Relaxed structures from a DFT study of hfac adsorbed on Ir(100)

They can include metastable forms and reference structures, such as a clean host or a free molecule. Learned potentials proposed many of the starting structures, and made any amorphous part.

A slab (C5F6HIr125O2), relaxed in rev-vdW-DF2 with the first 75 atoms held:
139
Lattice="13.643 0 0 0 13.643 0 0 0 25" pbc="T T F"
Ir 0 0 6
Ir 2.729 0 6
Ir 5.457 0 6
Ir 8.186 0 6
Ir 10.914 0 6
Ir 0 2.729 6
Ir 2.729 2.729 6
Ir 5.457 2.729 6
Ir 8.186 2.729 6
Ir 10.914 2.729 6
Ir 0 5.457 6
Ir 2.729 5.457 6
Ir 5.457 5.457 6
Ir 8.186 5.457 6
Ir 10.914 5.457 6
Ir 0 8.186 6
Ir 2.729 8.186 6
Ir 5.457 8.186 6
Ir 8.186 8.186 6
Ir 10.914 8.186 6
Ir 0 10.914 6
Ir 2.729 10.914 6
Ir 5.457 10.914 6
Ir 8.186 10.914 6
Ir 10.914 10.914 6
Ir 1.364 1.364 7.929
Ir 4.093 1.364 7.929
Ir 6.822 1.364 7.929
Ir 9.55 1.364 7.929
Ir 12.279 1.364 7.929
Ir 1.364 4.093 7.929
Ir 4.093 4.093 7.929
Ir 6.822 4.093 7.929
Ir 9.55 4.093 7.929
Ir 12.279 4.093 7.929
Ir 1.364 6.822 7.929
Ir 4.093 6.822 7.929
Ir 6.822 6.822 7.929
Ir 9.55 6.822 7.929
Ir 12.279 6.822 7.929
Ir 1.364 9.55 7.929
Ir 4.093 9.55 7.929
Ir 6.822 9.55 7.929
Ir 9.55 9.55 7.929
Ir 12.279 9.55 7.929
Ir 1.364 12.279 7.929
Ir 4.093 12.279 7.929
Ir 6.822 12.279 7.929
Ir 9.55 12.279 7.929
Ir 12.279 12.279 7.929
Ir 0 0 9.859
Ir 2.729 0 9.859
Ir 5.457 0 9.859
Ir 8.186 0 9.859
Ir 10.914 0 9.859
Ir 0 2.729 9.859
Ir 2.729 2.729 9.859
Ir 5.457 2.729 9.859
Ir 8.186 2.729 9.859
Ir 10.914 2.729 9.859
Ir 0 5.457 9.859
Ir 2.729 5.457 9.859
Ir 5.457 5.457 9.859
Ir 8.186 5.457 9.859
Ir 10.914 5.457 9.859
Ir 0 8.186 9.859
Ir 2.729 8.186 9.859
Ir 5.457 8.186 9.859
Ir 8.186 8.186 9.859
Ir 10.914 8.186 9.859
Ir 0 10.914 9.859
Ir 2.729 10.914 9.859
Ir 5.457 10.914 9.859
Ir 8.186 10.914 9.859
Ir 10.914 10.914 9.859
Ir 1.363 1.356 11.798
Ir 4.109 1.374 11.825
Ir 9.534 1.374 11.825
Ir 12.28 1.356 11.798
Ir 1.359 4.094 11.8
Ir 4.092 4.09 11.815
Ir 6.822 4.098 11.823
Ir 9.551 4.09 11.815
Ir 12.284 4.094 11.8
Ir 1.364 6.825 11.805
Ir 4.105 6.815 11.82
Ir 6.821 6.827 11.826
Ir 9.538 6.815 11.82
Ir 12.279 6.825 11.805
Ir 1.363 9.55 11.809
Ir 12.28 9.55 11.809
Ir 4.089 9.551 11.804
Ir 6.822 9.553 11.803
Ir 9.554 9.551 11.804
Ir 1.362 12.276 11.809
Ir 4.09 12.28 11.803
Ir 6.822 12.283 11.802
Ir 9.553 12.28 11.803
Ir 12.281 12.276 11.809
Ir 6.822 1.389 11.854
Ir 0 0.001 13.626
Ir 0 2.726 13.622
Ir 2.693 2.717 13.614
Ir 10.95 2.717 13.615
Ir 0 5.458 13.625
Ir 2.705 5.46 13.62
Ir 10.938 5.46 13.62
Ir 0 8.183 13.63
Ir 2.728 8.189 13.628
Ir 5.454 8.211 13.626
Ir 8.189 8.211 13.626
Ir 10.915 8.189 13.628
Ir 0 10.913 13.628
Ir 2.729 10.914 13.627
Ir 5.457 10.916 13.625
Ir 8.186 10.916 13.625
Ir 10.914 10.914 13.627
Ir 2.727 13.638 13.628
Ir 5.454 13.616 13.632
Ir 8.189 13.616 13.632
Ir 10.916 13.638 13.628
Ir 5.419 2.699 13.706
Ir 8.224 2.699 13.706
Ir 5.4 5.481 13.731
Ir 8.244 5.481 13.731
O 5.453 3.277 15.625
O 8.189 3.277 15.625
C 6.821 5.324 15.613
C 5.516 4.626 15.678
C 8.127 4.626 15.678
H 6.821 6.313 16.075
F 3.304 4.744 16.592
F 10.338 4.742 16.593
C 4.574 5.167 16.77
C 9.068 5.167 16.771
F 4.562 6.52 16.817
F 9.082 6.519 16.816
F 4.985 4.721 17.98
F 8.656 4.722 17.98

A slab (C5F6HIr125O2), relaxed in rev-vdW-DF2 with the first 75 atoms held:
139
Lattice="13.643 0 0 0 13.643 0 0 0 25" pbc="T T F"
Ir 0 0 6
Ir 2.729 0 6
Ir 5.457 0 6
Ir 8.186 0 6
Ir 10.914 0 6
Ir 0 2.729 6
Ir 2.729 2.729 6
Ir 5.457 2.729 6
Ir 8.186 2.729 6
Ir 10.914 2.729 6
Ir 0 5.457 6
Ir 2.729 5.457 6
Ir 5.457 5.457 6
Ir 8.186 5.457 6
Ir 10.914 5.457 6
Ir 0 8.186 6
Ir 2.729 8.186 6
Ir 5.457 8.186 6
Ir 8.186 8.186 6
Ir 10.914 8.186 6
Ir 0 10.914 6
Ir 2.729 10.914 6
Ir 5.457 10.914 6
Ir 8.186 10.914 6
Ir 10.914 10.914 6
Ir 1.364 1.364 7.929
Ir 4.093 1.364 7.929
Ir 6.822 1.364 7.929
Ir 9.55 1.364 7.929
Ir 12.279 1.364 7.929
Ir 1.364 4.093 7.929
Ir 4.093 4.093 7.929
Ir 6.822 4.093 7.929
Ir 9.55 4.093 7.929
Ir 12.279 4.093 7.929
Ir 1.364 6.822 7.929
Ir 4.093 6.822 7.929
Ir 6.822 6.822 7.929
Ir 9.55 6.822 7.929
Ir 12.279 6.822 7.929
Ir 1.364 9.55 7.929
Ir 4.093 9.55 7.929
Ir 6.822 9.55 7.929
Ir 9.55 9.55 7.929
Ir 12.279 9.55 7.929
Ir 1.364 12.279 7.929
Ir 4.093 12.279 7.929
Ir 6.822 12.279 7.929
Ir 9.55 12.279 7.929
Ir 12.279 12.279 7.929
Ir 0 0 9.859
Ir 2.729 0 9.859
Ir 5.457 0 9.859
Ir 8.186 0 9.859
Ir 10.914 0 9.859
Ir 0 2.729 9.859
Ir 2.729 2.729 9.859
Ir 5.457 2.729 9.859
Ir 8.186 2.729 9.859
Ir 10.914 2.729 9.859
Ir 0 5.457 9.859
Ir 2.729 5.457 9.859
Ir 5.457 5.457 9.859
Ir 8.186 5.457 9.859
Ir 10.914 5.457 9.859
Ir 0 8.186 9.859
Ir 2.729 8.186 9.859
Ir 5.457 8.186 9.859
Ir 8.186 8.186 9.859
Ir 10.914 8.186 9.859
Ir 0 10.914 9.859
Ir 2.729 10.914 9.859
Ir 5.457 10.914 9.859
Ir 8.186 10.914 9.859
Ir 10.914 10.914 9.859
Ir 1.372 1.361 11.807
Ir 4.106 1.365 11.815
Ir 6.822 1.369 11.805
Ir 9.557 1.373 11.806
Ir 12.284 1.351 11.804
Ir 1.371 4.099 11.802
Ir 4.083 4.078 11.829
Ir 6.825 4.095 11.807
Ir 9.562 4.08 11.833
Ir 12.262 4.11 11.806
Ir 1.369 6.832 11.8
Ir 4.097 6.821 11.808
Ir 6.822 6.82 11.81
Ir 9.551 6.815 11.811
Ir 12.276 6.83 11.804
Ir 1.367 9.549 11.805
Ir 6.82 9.55 11.81
Ir 4.096 9.553 11.806
Ir 9.545 9.55 11.801
Ir 12.28 9.552 11.807
Ir 1.349 12.297 11.829
Ir 4.083 12.291 11.822
Ir 6.819 12.269 11.797
Ir 9.562 12.282 11.81
Ir 12.281 12.275 11.827
Ir 5.475 2.733 13.632
Ir 8.183 2.728 13.637
Ir 0.01 2.797 13.601
Ir 0.001 5.487 13.617
Ir 2.727 5.473 13.627
Ir 5.462 5.457 13.631
Ir 8.189 5.453 13.63
Ir 10.918 5.465 13.637
Ir 2.73 8.187 13.626
Ir 5.458 8.185 13.627
Ir 8.189 8.184 13.626
Ir 10.911 8.184 13.629
Ir 13.641 8.191 13.628
Ir -0.001 10.901 13.634
Ir 2.73 10.897 13.626
Ir 5.46 10.915 13.631
Ir 8.185 10.912 13.627
Ir 10.909 10.896 13.624
Ir 5.481 13.64 13.624
Ir 8.171 13.641 13.614
Ir 10.985 2.687 13.723
Ir 2.723 2.796 13.688
Ir 2.774 13.582 13.678
Ir 10.786 13.634 13.673
Ir 0.114 13.601 13.825
O 12.104 0.349 15.189
O 2.296 1.359 15.212
C 0.962 0.966 15.507
C 12.164 1.732 15.489
C 13.616 2.131 15.574
H 0.217 2.933 16.286
F 10.073 1.597 16.669
C 11.336 2.064 16.742
F 2.117 12.862 16.703
C 1.108 0.113 16.801
F 11.29 3.405 16.924
F 13.639 13.074 17.122
F 1.399 0.942 17.837
F 11.899 1.526 17.85

A slab (C5F6HIr125O2), relaxed in rev-vdW-DF2 with the first 75 atoms held:
139
Lattice="13.643 0 0 0 13.643 0 0 0 25" pbc="T T F"
Ir 0 0 6
Ir 2.729 0 6
Ir 5.457 0 6
Ir 8.186 0 6
Ir 10.914 0 6
Ir 0 2.729 6
Ir 2.729 2.729 6
Ir 5.457 2.729 6
Ir 8.186 2.729 6
Ir 10.914 2.729 6
Ir 0 5.457 6
Ir 2.729 5.457 6
Ir 5.457 5.457 6
Ir 8.186 5.457 6
Ir 10.914 5.457 6
Ir 0 8.186 6
Ir 2.729 8.186 6
Ir 5.457 8.186 6
Ir 8.186 8.186 6
Ir 10.914 8.186 6
Ir 0 10.914 6
Ir 2.729 10.914 6
Ir 5.457 10.914 6
Ir 8.186 10.914 6
Ir 10.914 10.914 6
Ir 1.364 1.364 7.929
Ir 4.093 1.364 7.929
Ir 6.822 1.364 7.929
Ir 9.55 1.364 7.929
Ir 12.279 1.364 7.929
Ir 1.364 4.093 7.929
Ir 4.093 4.093 7.929
Ir 6.822 4.093 7.929
Ir 9.55 4.093 7.929
Ir 12.279 4.093 7.929
Ir 1.364 6.822 7.929
Ir 4.093 6.822 7.929
Ir 6.822 6.822 7.929
Ir 9.55 6.822 7.929
Ir 12.279 6.822 7.929
Ir 1.364 9.55 7.929
Ir 4.093 9.55 7.929
Ir 6.822 9.55 7.929
Ir 9.55 9.55 7.929
Ir 12.279 9.55 7.929
Ir 1.364 12.279 7.929
Ir 4.093 12.279 7.929
Ir 6.822 12.279 7.929
Ir 9.55 12.279 7.929
Ir 12.279 12.279 7.929
Ir 0 0 9.859
Ir 2.729 0 9.859
Ir 5.457 0 9.859
Ir 8.186 0 9.859
Ir 10.914 0 9.859
Ir 0 2.729 9.859
Ir 2.729 2.729 9.859
Ir 5.457 2.729 9.859
Ir 8.186 2.729 9.859
Ir 10.914 2.729 9.859
Ir 0 5.457 9.859
Ir 2.729 5.457 9.859
Ir 5.457 5.457 9.859
Ir 8.186 5.457 9.859
Ir 10.914 5.457 9.859
Ir 0 8.186 9.859
Ir 2.729 8.186 9.859
Ir 5.457 8.186 9.859
Ir 8.186 8.186 9.859
Ir 10.914 8.186 9.859
Ir 0 10.914 9.859
Ir 2.729 10.914 9.859
Ir 5.457 10.914 9.859
Ir 8.186 10.914 9.859
Ir 10.914 10.914 9.859
Ir 1.36 1.349 11.792
Ir 4.104 1.355 11.794
Ir 6.83 1.361 11.804
Ir 9.544 1.361 11.805
Ir 12.267 1.357 11.806
Ir 1.376 4.096 11.787
Ir 4.094 4.113 11.829
Ir 6.819 4.092 11.807
Ir 9.542 4.097 11.805
Ir 12.254 4.113 11.795
Ir 1.362 6.812 11.828
Ir 4.074 6.804 11.844
Ir 6.817 6.827 11.806
Ir 9.552 6.825 11.811
Ir 12.279 6.82 11.825
Ir 1.361 9.545 11.808
Ir 4.099 9.547 11.802
Ir 6.822 9.552 11.808
Ir 9.552 9.553 11.811
Ir 12.275 9.555 11.805
Ir 1.364 12.273 11.821
Ir 4.078 12.291 11.833
Ir 6.82 12.274 11.808
Ir 9.556 12.276 11.811
Ir 12.303 12.301 11.849
Ir 5.473 0.002 13.626
Ir 10.903 0.007 13.636
Ir 2.742 2.671 13.643
Ir 5.465 2.728 13.627
Ir 8.18 2.731 13.629
Ir 10.891 2.731 13.619
Ir 13.609 2.754 13.579
Ir 5.484 5.458 13.638
Ir 8.184 5.461 13.628
Ir 10.901 5.458 13.634
Ir 0 8.193 13.637
Ir 2.728 8.206 13.636
Ir 5.458 8.188 13.631
Ir 8.185 8.186 13.628
Ir 10.918 8.189 13.63
Ir 0.001 10.899 13.639
Ir 2.732 10.895 13.629
Ir 5.457 10.909 13.631
Ir 8.187 10.915 13.629
Ir 10.917 10.913 13.634
Ir 8.188 13.641 13.629
Ir 13.612 0.032 13.707
Ir -0.001 5.404 13.693
Ir 2.732 5.437 13.717
Ir 2.773 13.625 13.688
O 1.445 0.645 15.229
C 1.837 2.028 15.454
C 0.646 2.972 15.544
C 0.824 4.503 15.597
O 2.095 5.001 15.574
H 13.494 2.621 16.221
F 3.68 0.989 16.613
C 2.74 1.957 16.711
F 12.395 4.75 16.787
C 0.056 5.123 16.783
F 0.109 6.469 16.777
F 3.374 3.116 16.958
F 1.973 1.667 17.794
F 0.598 4.699 17.952

A slab (C5F6HIr125O2), relaxed in rev-vdW-DF2 with the first 75 atoms held:
139
Lattice="13.643 0 0 0 13.643 0 0 0 25" pbc="T T F"
Ir 0 0 6
Ir 2.729 0 6
Ir 5.457 0 6
Ir 8.186 0 6
Ir 10.914 0 6
Ir 0 2.729 6
Ir 2.729 2.729 6
Ir 5.457 2.729 6
Ir 8.186 2.729 6
Ir 10.914 2.729 6
Ir 0 5.457 6
Ir 2.729 5.457 6
Ir 5.457 5.457 6
Ir 8.186 5.457 6
Ir 10.914 5.457 6
Ir 0 8.186 6
Ir 2.729 8.186 6
Ir 5.457 8.186 6
Ir 8.186 8.186 6
Ir 10.914 8.186 6
Ir 0 10.914 6
Ir 2.729 10.914 6
Ir 5.457 10.914 6
Ir 8.186 10.914 6
Ir 10.914 10.914 6
Ir 1.364 1.364 7.929
Ir 4.093 1.364 7.929
Ir 6.822 1.364 7.929
Ir 9.55 1.364 7.929
Ir 12.279 1.364 7.929
Ir 1.364 4.093 7.929
Ir 4.093 4.093 7.929
Ir 6.822 4.093 7.929
Ir 9.55 4.093 7.929
Ir 12.279 4.093 7.929
Ir 1.364 6.822 7.929
Ir 4.093 6.822 7.929
Ir 6.822 6.822 7.929
Ir 9.55 6.822 7.929
Ir 12.279 6.822 7.929
Ir 1.364 9.55 7.929
Ir 4.093 9.55 7.929
Ir 6.822 9.55 7.929
Ir 9.55 9.55 7.929
Ir 12.279 9.55 7.929
Ir 1.364 12.279 7.929
Ir 4.093 12.279 7.929
Ir 6.822 12.279 7.929
Ir 9.55 12.279 7.929
Ir 12.279 12.279 7.929
Ir 0 0 9.859
Ir 2.729 0 9.859
Ir 5.457 0 9.859
Ir 8.186 0 9.859
Ir 10.914 0 9.859
Ir 0 2.729 9.859
Ir 2.729 2.729 9.859
Ir 5.457 2.729 9.859
Ir 8.186 2.729 9.859
Ir 10.914 2.729 9.859
Ir 0 5.457 9.859
Ir 2.729 5.457 9.859
Ir 5.457 5.457 9.859
Ir 8.186 5.457 9.859
Ir 10.914 5.457 9.859
Ir 0 8.186 9.859
Ir 2.729 8.186 9.859
Ir 5.457 8.186 9.859
Ir 8.186 8.186 9.859
Ir 10.914 8.186 9.859
Ir 0 10.914 9.859
Ir 2.729 10.914 9.859
Ir 5.457 10.914 9.859
Ir 8.186 10.914 9.859
Ir 10.914 10.914 9.859
Ir 1.364 1.369 11.823
Ir 4.093 1.362 11.815
Ir 6.827 1.365 11.8
Ir 9.545 1.365 11.8
Ir 12.278 1.361 11.815
Ir 1.364 4.098 11.826
Ir 4.081 4.087 11.82
Ir 6.822 4.097 11.805
Ir 9.55 4.097 11.805
Ir 12.291 4.086 11.82
Ir 1.364 6.825 11.803
Ir 4.097 6.822 11.804
Ir 6.822 6.821 11.809
Ir 9.549 6.821 11.809
Ir 12.275 6.822 11.804
Ir 6.823 9.547 11.809
Ir 9.548 9.547 11.809
Ir 1.364 9.554 11.802
Ir 4.096 9.551 11.803
Ir 12.275 9.551 11.803
Ir 4.077 12.289 11.825
Ir 6.822 12.27 11.798
Ir 9.549 12.27 11.798
Ir 12.295 12.288 11.825
Ir 1.364 12.303 11.854
Ir 5.481 2.732 13.62
Ir 8.186 2.73 13.625
Ir 10.891 2.732 13.62
Ir 2.732 5.482 13.626
Ir 5.457 5.46 13.628
Ir 8.186 5.455 13.63
Ir 10.914 5.46 13.628
Ir 13.64 5.482 13.626
Ir 0 8.187 13.625
Ir 2.728 8.187 13.625
Ir 5.457 8.186 13.627
Ir 8.186 8.184 13.628
Ir 10.914 8.186 13.627
Ir 2.732 10.888 13.632
Ir 5.459 10.91 13.628
Ir 8.186 10.915 13.626
Ir 10.913 10.91 13.628
Ir 13.64 10.888 13.632
Ir 5.493 13.631 13.615
Ir 8.186 13.641 13.622
Ir 10.879 13.631 13.614
Ir 2.786 2.752 13.73
Ir 13.585 2.752 13.731
Ir 2.767 13.613 13.706
Ir 13.605 13.613 13.706
O 2.732 0.548 15.625
O 13.64 0.549 15.624
C 1.364 2.595 15.613
C 0.059 1.897 15.678
C 2.67 1.897 15.678
H 1.365 3.584 16.075
F 4.882 2.016 16.593
F 11.493 2.01 16.599
C 3.611 2.437 16.772
C 12.763 2.436 16.773
F 3.621 3.79 16.823
F 12.747 3.789 16.821
F 3.199 1.987 17.979
F 13.18 1.99 17.98

A slab (C5F6HIr125O2), relaxed in rev-vdW-DF2 with the first 75 atoms held:
139
Lattice="13.643 0 0 0 13.643 0 0 0 25" pbc="T T F"
Ir 0 0 6
Ir 2.729 0 6
Ir 5.457 0 6
Ir 8.186 0 6
Ir 10.914 0 6
Ir 0 2.729 6
Ir 2.729 2.729 6
Ir 5.457 2.729 6
Ir 8.186 2.729 6
Ir 10.914 2.729 6
Ir 0 5.457 6
Ir 2.729 5.457 6
Ir 5.457 5.457 6
Ir 8.186 5.457 6
Ir 10.914 5.457 6
Ir 0 8.186 6
Ir 2.729 8.186 6
Ir 5.457 8.186 6
Ir 8.186 8.186 6
Ir 10.914 8.186 6
Ir 0 10.914 6
Ir 2.729 10.914 6
Ir 5.457 10.914 6
Ir 8.186 10.914 6
Ir 10.914 10.914 6
Ir 1.364 1.364 7.929
Ir 4.093 1.364 7.929
Ir 6.822 1.364 7.929
Ir 9.55 1.364 7.929
Ir 12.279 1.364 7.929
Ir 1.364 4.093 7.929
Ir 4.093 4.093 7.929
Ir 6.822 4.093 7.929
Ir 9.55 4.093 7.929
Ir 12.279 4.093 7.929
Ir 1.364 6.822 7.929
Ir 4.093 6.822 7.929
Ir 6.822 6.822 7.929
Ir 9.55 6.822 7.929
Ir 12.279 6.822 7.929
Ir 1.364 9.55 7.929
Ir 4.093 9.55 7.929
Ir 6.822 9.55 7.929
Ir 9.55 9.55 7.929
Ir 12.279 9.55 7.929
Ir 1.364 12.279 7.929
Ir 4.093 12.279 7.929
Ir 6.822 12.279 7.929
Ir 9.55 12.279 7.929
Ir 12.279 12.279 7.929
Ir 0 0 9.859
Ir 2.729 0 9.859
Ir 5.457 0 9.859
Ir 8.186 0 9.859
Ir 10.914 0 9.859
Ir 0 2.729 9.859
Ir 2.729 2.729 9.859
Ir 5.457 2.729 9.859
Ir 8.186 2.729 9.859
Ir 10.914 2.729 9.859
Ir 0 5.457 9.859
Ir 2.729 5.457 9.859
Ir 5.457 5.457 9.859
Ir 8.186 5.457 9.859
Ir 10.914 5.457 9.859
Ir 0 8.186 9.859
Ir 2.729 8.186 9.859
Ir 5.457 8.186 9.859
Ir 8.186 8.186 9.859
Ir 10.914 8.186 9.859
Ir 0 10.914 9.859
Ir 2.729 10.914 9.859
Ir 5.457 10.914 9.859
Ir 8.186 10.914 9.859
Ir 10.914 10.914 9.859
Ir 1.362 1.364 11.815
Ir 4.087 1.376 11.82
Ir 6.822 1.36 11.804
Ir 9.551 1.361 11.803
Ir 12.289 1.38 11.825
Ir 1.369 4.093 11.823
Ir 4.098 4.093 11.826
Ir 6.825 4.093 11.803
Ir 9.554 4.093 11.802
Ir 1.361 6.822 11.815
Ir 4.086 6.809 11.82
Ir 6.822 6.825 11.804
Ir 9.551 6.825 11.803
Ir 12.288 6.805 11.825
Ir 1.365 9.555 11.8
Ir 4.097 9.55 11.805
Ir 6.821 9.551 11.809
Ir 9.547 9.552 11.809
Ir 12.27 9.551 11.797
Ir 1.365 12.274 11.8
Ir 4.097 12.278 11.805
Ir 6.821 12.278 11.809
Ir 9.547 12.277 11.809
Ir 12.27 12.278 11.798
Ir 12.303 4.093 11.854
Ir 5.46 0 13.628
Ir 8.185 0 13.627
Ir 5.482 2.725 13.626
Ir 8.187 2.729 13.625
Ir 10.887 2.725 13.632
Ir 5.482 5.46 13.626
Ir 8.187 5.457 13.625
Ir 10.887 5.46 13.632
Ir 2.732 8.209 13.62
Ir 5.46 8.186 13.628
Ir 8.186 8.186 13.627
Ir 10.91 8.187 13.628
Ir 13.631 8.222 13.614
Ir 2.73 10.914 13.625
Ir 5.455 10.914 13.63
Ir 8.184 10.914 13.628
Ir 10.915 10.914 13.626
Ir 13.641 10.914 13.622
Ir 2.732 13.619 13.62
Ir 10.91 13.642 13.628
Ir 13.631 13.607 13.615
Ir 2.752 2.671 13.731
Ir 13.613 2.691 13.706
Ir 2.752 5.515 13.731
Ir 13.613 5.495 13.706
O 0.548 2.724 15.625
C 2.595 4.092 15.614
O 0.548 5.46 15.625
C 1.897 2.787 15.679
C 1.897 5.398 15.679
H 3.583 4.094 16.076
F 2.016 0.576 16.596
F 2.015 7.61 16.592
C 2.437 1.847 16.773
F 3.789 1.837 16.822
C 2.438 6.339 16.771
F 3.79 6.351 16.819
F 1.987 2.26 17.98
F 1.99 5.929 17.98
